BaPbHf2O6 in P4/mmm was studied in r2SCAN, where its effective mass of electrons equals 0.82 mₑ.